At the PET-OMat-S (machine-learned potential) level, Rb2MnBr2Cl2 in I4/mmm (1 + 1 superlattice) (remark: not the ground state) shows an elastic constant C44 of 4.55 GPa, a highest zone-centre vibration of the computed cell of 185.3 cm⁻¹, a Poisson's ratio (Hill average) of 0.306, a longitudinal speed of sound in a polycrystal of 2.870 km/s, a transverse speed of sound in a polycrystal of 1.518 km/s and an elastic Debye temperature of 158.5 K.
According to PET-OMat-S (machine-learned potential), tetragonal LaAuCuGaSn in P4/nmm, no. 129 ((1,1) superlattice) has an elastic constant C44 of 39.41 GPa, a highest zone-centre vibration of the computed cell of 222.7 cm⁻¹, a Poisson's ratio (Hill average) of 0.332, a longitudinal speed of sound in a polycrystal of 3.598 km/s, a transverse speed of sound in a polycrystal of 1.804 km/s and an elastic Debye temperature of 216.6 K.